## cubic Cu (space group Fm3̄m, #225), random substitution of copper by rhodium, 2.9 per 100 lattice sites
PBEsol results
root-mean-square displacement of atoms from their ideal lattice positions: 0.02 Å
maximum principal strain relative to the perfect crystal at equal volume, in any cell, ±2 percentage points: 0.2 %

## cubic PtAl₂ (space group Fm3̄m, #225), chemical (antisite) disorder, long-range order parameter 0.00, where 1 is ordered and 0 random
PBEsol results
remark: the lattice partly rebuilt itself on relaxing; a cell changed shape, which a film might not allow
root-mean-square displacement of atoms from their ideal lattice positions: 1.42 Å
maximum principal strain relative to the perfect crystal at equal volume, in any cell, ±2 percentage points: 9.0 %

## cubic NiAl (space group Pm3̄m, #221), random substitution of aluminum by gallium, 25.0 per 100 lattice sites, or 50% of the Al sites
PBEsol results
root-mean-square displacement of atoms from their ideal lattice positions: 0.02 Å
maximum principal strain relative to the perfect crystal at equal volume, in any cell, ±2 percentage points: 0.2 %

## Rh (space group Fm-3m), randomly placed Nb atoms on Rh sites, 5.8 per 100 lattice sites
PBEsol results
root-mean-square displacement of atoms from their ideal lattice positions: 0.03 Å
maximum principal strain relative to the perfect crystal at equal volume, in any cell, ±2 percentage points: 0.1 %